Simulation summary

transformation of surface-bound Ta(NH3)F into surface-bound Ta(NH2)(HF) on the nitrogen-terminated (10-11) face of epsilon-TaN; rev-vdW-DF2; transition-state N–H bond length for the bond being broken: 2.60 Å; F-H bond length in the transition state (forming bond): 0.95 Å; rigid-slab imaginary frequency at the first-order saddle point, given as a positive number: 341 cm-1; q_Bader(ads) at the TS: 0.81 e; zero-point energy contribution to the forward activation barrier: -0.14 eV